orthorhombic WCo₅ (#65); v2-sregTM; magnetization M 0.81 μB/atom